DFT results

La2MnAuN (space group P4/mmm) by r²SCAN → density of states N(E) averaged over approximately EF ± 0.4 eV 0.648 states/eV per atom, spin polarisation of the electronic states near the Fermi level -8.03 %, maximum local spin moment 3.431 μB
Zr2Al3 (space group Fdd2), substitutional W on the Zr site (W_Zr), 1 in every 12 substituted by r²SCAN → density of states N(E) averaged over approximately EF ± 0.4 eV 0.429 states/eV per atom
MnIr3Al2 (space group P4/mmm) by PBEsol+SOC → density of states N(E) averaged over approximately EF ± 0.4 eV 0.433 states/eV per atom, maximum local spin moment 3.373 μB, largest magnitude of the atomic orbital moment μL 0.049 μB
Heusler TiCu2Al, substitutional Cr on the Ti site (Cr_Ti), 1 in every 8 substituted by AM05 → density of states N(E) averaged over approximately EF ± 0.4 eV 0.476 states/eV per atom, spin polarisation of the electronic states near the Fermi level 15.76 %, net spin magnetization integrated over the cell 3.362 μB, maximum local spin moment 3.130 μB
Co2Pt2Cu3 (space group R3m), substitutional Ni on the Pt site (Ni_Pt) (next to 3 Co, 3 Cu and 6 Pt), x_Ni = 12.5% by r²SCAN → density of states N(E) averaged over approximately EF ± 0.4 eV 0.653 states/eV per atom, spin polarisation of the electronic states near the Fermi level -47.22 %, net spin magnetization integrated over the cell 16.75 μB, maximum local spin moment 2.063 μB
TiV2NbO8 (space group Pm) by WC → density of states N(E) averaged over approximately EF ± 0.4 eV 0.343 states/eV per atom, spin polarisation of the electronic states near the Fermi level 53.31 %, maximum local spin moment 1.305 μB
LaPdAuAg (space group R3m), neutral vacancy on the Au sublattice (V_Au), 32 atoms per supercell by r2SCAN-L → density of states N(E) averaged over approximately EF ± 0.4 eV 0.427 states/eV per atom
Ti2WPd3Ge3 (space group Amm2), neutral vacancy on the Pd sublattice (V_Pd) (site 1 of 2), 36 atoms per supercell by AM05 → density of states N(E) averaged over approximately EF ± 0.4 eV 0.742 states/eV per atom
layered perovskite Sr2RuO4 (space group I4/mmm) by DFT-LDA → density of states N(E) averaged over approximately EF ± 0.4 eV 0.475 states/eV per atom
RbCuFCl2 (space group I4/mcm), substitutional S on the F site (S_F), 1 in every 6 substituted by HSE → density of states N(E) averaged over approximately EF ± 0.4 eV 0.177 states/eV per atom
Sn2Si4C3Ge3 (space group P1), neutral Si antisite on the Sn site (Si_Sn) (next to 1 C), 24 atoms per supercell by optB88-vdW → density of states N(E) averaged over approximately EF ± 0.4 eV 0.158 states/eV per atom
CaLaY2Ru (space group P4/mmm), neutral vacancy on the Y sublattice (V_Y) (site 1 of 2), 30 atoms per supercell by r²SCAN → density of states N(E) averaged over approximately EF ± 0.4 eV 0.942 states/eV per atom
ZrNbRh6 (space group P63/mmc), neutral Nb vacancy, 48-atom cell by GGA-PBEsol → density of states N(E) averaged over approximately EF ± 0.4 eV 0.912 states/eV per atom
PtCu3 (space group Pm-3m), Pd substituting for Pt, 1 in 8 by HSE → density of states N(E) averaged over approximately EF ± 0.4 eV 0.274 states/eV per atom
Hf3Co (space group Cmcm) by DFT-LDA → density of states N(E) averaged over approximately EF ± 0.4 eV 1.192 states/eV per atom
Hf3Zr2Ti2N7 (space group C2/m), substitutional Fe on the Ti site (Fe_Ti), x_Fe = 25% by r²SCAN → density of states N(E) averaged over approximately EF ± 0.4 eV 0.360 states/eV per atom, spin polarisation of the electronic states near the Fermi level -8.47 %, net spin magnetization integrated over the cell 4.13 μB, maximum local spin moment 3.265 μB
AuAg8In3 (space group P3m1), neutral In antisite on the Au site (In_Au), 48 atoms per supercell by r2SCAN+D3(BJ) (remark: doubtful) → density of states N(E) averaged over approximately EF ± 0.4 eV 0.234 states/eV per atom
BaMn2PAs (space group I4mm), substitutional Te on the As site (Te_As), 1 in every 5 substituted by BEEF-vdW (remark: doubtful: the cells may be in different spin or electronic states, so their differences needn't come from the stated change) → density of states N(E) averaged over approximately EF ± 0.4 eV 0.824 states/eV per atom
Th3P4-type Pa3As4 by rMS-RPBEl → density of states N(E) averaged over approximately EF ± 0.4 eV 1.557 states/eV per atom
Ni3Cu (space group Cmmm), neutral vacancy on the Cu sublattice (V_Cu), 32 atoms per supercell by GGA-PBEsol → density of states N(E) averaged over approximately EF ± 0.4 eV 1.530 states/eV per atom, spin polarisation of the electronic states near the Fermi level -46.13 %, net spin magnetization integrated over the cell 11.86 μB, maximum local spin moment 0.601 μB
CoNb3S6 (space group P6322), substitutional Zr on the Nb site (Zr_Nb) (site 1 of 2), 1 in every 12 substituted by GFN1-xTB (tight binding) → density of states N(E) averaged over approximately EF ± 0.4 eV 1.013 states/eV per atom
Cd4SnSe5 (space group C2/m) by r²SCAN → density of states N(E) averaged over approximately EF ± 0.4 eV 0.096 states/eV per atom
TaMo3Ge4Si4 (space group Pm), substitutional Al on the Si site (Al_Si) (next to 3 Ge, 3 Mo, 2 Si and 2 Ta), 1 in every 8 substituted by HSE → density of states N(E) averaged over approximately EF ± 0.4 eV 0.209 states/eV per atom
Pt2Si (space group P31m) by WC → density of states N(E) averaged over approximately EF ± 0.4 eV 0.218 states/eV per atom